According to r²SCAN, SrWON2 (P1) has a density of states effective mass for electrons of 1.4 m_0, a conduction band effective density of states Nc at 300 K of 4.3e+19 cm^-3, an energy of the next conduction band above the lowest one of 0.61 eV, an effective mass of a hole (m*h) of 1.1 m_0, a density-of-states mass md* for holes of 2.4 m_0 and a VB effective density of states at 300 K of 9.3e+19 cm^-3.
According to r2SCAN+U, KCoB₄O₆F₃ (P2₁/c) has a density of states effective mass for electrons of 18 m_0, a conduction band effective density of states Nc at 300 K of 1.9e+21 cm^-3, a splitting between the lowest CB and the next like-spin CB of 0.00 eV, an energy of the opposite-spin conduction band minimum above the CBM of 2.06 eV, a density-of-states mass md* for holes of 21 m_0 and a VB effective density of states at 300 K of 2.4e+21 cm^-3.
According to r2SCAN+rVV10, KMgIrCl₆ (P-31c) has a density of states effective mass for electrons of 22 m_0, a conduction band effective density of states Nc at 300 K of 2.5e+21 cm^-3, an energy of the next conduction band above the lowest one of 0.00 eV, an effective mass of a hole (m*h) of 8.0 m_0, a density-of-states mass md* for holes of 16 m_0 and a VB effective density of states at 300 K of 1.6e+21 cm^-3.
At the r2SCAN+rVV10 level, Sr₈AgBi₅ (I-4) shows a density of states effective mass for electrons of 8.7 m_0, a conduction band effective density of states Nc at 300 K of 6.5e+20 cm^-3, an energy of the next conduction band above the lowest one of 0.10 eV, an effective mass of a hole (m*h) of 1.1 m_0, a density-of-states mass md* for holes of 2.6 m_0 and a VB effective density of states at 300 K of 1.1e+20 cm^-3.
According to r2SCAN+U, MnPdTeO₆ (P-31c) has a density of states effective mass for electrons of 8.6 m_0, a conduction band effective density of states Nc at 300 K of 6.4e+20 cm^-3, a splitting between the lowest CB and the next like-spin CB of 0.00 eV, an effective mass of a hole (m*h) of 4.5 m_0, a density-of-states mass md* for holes of 5.2 m_0 and a VB effective density of states at 300 K of 3e+20 cm^-3.
According to r2SCAN+U, ScCrNbO₆ (P-31c) has a density of states effective mass for electrons of 0.79 m_0, a conduction band effective density of states Nc at 300 K of 1.8e+19 cm^-3, a splitting between the lowest CB and the next like-spin CB of 0.11 eV, an energy of the opposite-spin conduction band minimum above the CBM of 1.84 eV, an effective mass of a hole (m*h) of 8.1 m_0 and a density-of-states mass md* for holes of 10 m_0.
At the r2SCAN+rVV10 level, C₁₃H₂₃ClO (P2₁) shows a density of states effective mass for electrons of 9.1 m_0, a conduction band effective density of states Nc at 300 K of 6.9e+20 cm^-3, an energy of the next conduction band above the lowest one of 0.00 eV, an effective mass of a hole (m*h) of 19 m_0, a density-of-states mass md* for holes of 12 m_0 and a VB effective density of states at 300 K of 1.1e+21 cm^-3.
At the r2SCAN+rVV10 level, Cs5Cu3I2Cl6 (Cmcm) shows a density of states effective mass for electrons of 0.41 m_0, a conduction band effective density of states Nc at 300 K of 6.5e+18 cm^-3, an energy of the next conduction band above the lowest one of 0.91 eV, an effective mass of a hole (m*h) of 6.6 m_0, a density-of-states mass md* for holes of 6.4 m_0 and a VB effective density of states at 300 K of 4.1e+20 cm^-3.